Computed values

## bond-breaking step NH₃* → NH₂* + H* on fluorine-precovered molybdenum (110), 10.7 F nm⁻², 1.12 nm² surface supercell
r2SCAN+rVV10//rev-vdW-DF2 results
remark: the same calculation in rev-vdW-DF2 missed its lab check on clean surfaces' barriers; the layer has a lower arrangement that the search missed; the barrier may be too high, as the path starts above the reactants' lowest state; any barrier to entering the layer is left out
E_TS relative to the gas-phase reactant: -0.32 eV